{"formula": "CuPSe", "sg": "Pnma", "xc": "r²SCAN", "average phonon frequency ⟨ω⟩ [cm^-1]": 195, "first-moment Debye temperature [K]": 374, "largest gap in the phonon spectrum [cm^-1]": 0, "ZPVE [meV/atom]": 36.2, "cv at 298 K [J g⁻¹ K⁻¹]": 0.395}
{"formula": "MgCd₄O₅", "sg": "I4̄", "xc": "r²SCAN", "Fröhlich binding energy for holes [meV]": 119, "large-polaron binding energy for electrons [meV]": 32}
{"formula": "low-temperature argyrodite Li₆PS₅I", "xc": "r²SCAN", "average on-site force constant of Li [N/m]": 43, "average on-site force constant of P [N/m]": 382, "average on-site force constant of S [N/m]": 140, "average on-site force constant of I [N/m]": 32}
{"formula": "Eu(OH)Br", "sg": "C2/m", "xc": "r²SCAN", "centroid of the Eu-projected phonon DOS [cm^-1]": 90, "centroid of the O-projected phonon DOS [cm^-1]": 358, "centroid of the H-projected phonon DOS [cm^-1]": 1564, "centroid of the Br-projected phonon DOS [cm^-1]": 89}